non-crystalline In₂O₃, O atom (of a hydroxyl; neighbours In at 2.25 Å (which has 5 O), In at 2.30 Å (6 O), In at 2.35 Å (6 O); H at 0.996 Å; 1.0 Å from the defect) at interstitial H (charge +1; as a hydroxyl; nearest metals In at 2.6 Å, In at 2.6 Å, In at 2.9 Å, In at 3.0 Å and In at 3.2 Å) by HSE06 ΔSCF on r2SCAN geometries (remark: a learned potential made the glass; without the cell's charged background, about 0.2 eV higher per unit of positive charge) → O 1s BE shift vs. mean O BE of the defect-free film 1.45 eV
non-crystalline InGaZnO₄, O atom (neighbours Ga at 1.98 Å (which has 4 O), In at 2.13 Å (5 O), Zn at 2.16 Å (5 O), In at 2.20 Å (5 O); 2.27 Å from the defect) at an O vacancy (charge +2; the missing O was bonded to 1 In, 2 Ga and 1 Zn; nearest metals Ga at 2.3 Å, In at 2.4 Å, Ga at 2.5 Å, Ga at 2.8 Å and Zn at 2.9 Å) by HSE06 ΔSCF on r2SCAN geometries (remark: not checked against measurements; a learned potential made the glass; without the cell's charged background, about 0.2 eV higher per unit of positive charge) → O 1s BE shift vs. mean O BE of the defect-free film 0.39 eV
4H-SiC(11̄00) with an overlayer of SiO₂, O atom (bonded to 2 Si at 1.64 to 1.65 Å with an angle of 127°; 5.4 Å into the amorphous SiO2 from the interface) in a stack by HSE06 ΔSCF (remark: atoms' shifts narrowly missed their lab check; one small model of the interface) → core-level shift (CLS) of O 1s from its mean binding energy at interior sites of the amorphous SiO₂ -0.06 eV
amorphous indium gallium zinc oxide with an atomic ratio of In:Ga:Zn = 2:1:1, O atom (neighbours Ga at 1.90 Å (which has 4 O), In at 2.12 Å (5 O), In at 2.29 Å (6 O), In at 2.32 Å (5 O)), pristine, quenched model 5 by HSE06 ΔSCF on r2SCAN geometries (remark: not checked against measurements; a learned potential made the glass) → O 1s BE shift vs. mean O BE of the defect-free film 0.37 eV
film of HfO₂ on nitrided-SiO₂/Si(001), O atom (bonded to 2 Si at 1.62 Å with an angle of 127°; 2.7 Å into the amorphous SiO2 from the SiO2/HfO2 interface nearest the channel's lower face) in a stack by HSE06 ΔSCF (remark: atoms' shifts narrowly missed their lab check; one small model of the interface) → O 1s photoelectron peak shift in binding energy, zeroed at the mean line within the amorphous SiO₂ film on the channel's upper side 0.63 eV
sinoite (disilicon dinitride oxide), phosphorus incorporated on the silicon sublattice (PSi), charge +1, atom: O with 1 P at 1.56 Å and 1 Si at 1.69 Å, 1.6 Å from the defect by PBEsol ΔSCF on r2SCAN geometries (remark: such values missed their lab check) → ΔBE(O 1s) vs. defect-free bulk 1.69 eV
amorphous indium gallium zinc oxide with an atomic ratio of In:Ga:Zn = 2:2:1, O atom (neighbours Ga at 1.88 Å (which has 4 O), In at 2.09 Å (5 O), In at 2.18 Å (6 O)), pristine, quenched model 1 by HSE06 ΔSCF on r2SCAN geometries (remark: not checked against measurements; a learned potential made the glass) → O 1s BE shift vs. mean O BE of the defect-free film 0.22 eV
polar-oriented GaN with SiO₂ overlayers, O atom (bonded to 1 Si at 1.58 Å and 1 Ga at 1.81 Å with an angle of 133°; 2.9 Å from the defect's centre; 3.2 Å into the amorphous SiO2 from the interface at the N face (000-1) of GaN) at interstitial H (charge -1; 4.0 Å into the amorphous SiO2 from the interface at the N face (000-1) of GaN) in a stack by r2SCAN ΔSCF on HSE06 geometries (remark: atoms' shifts narrowly missed their lab check; one small model of the interface; atoms move off their sites; not converged with the cell's size) → core-level shift (CLS) of O 1s from its mean binding energy inside the pristine (defect-free) amorphous SiO₂ -2.16 eV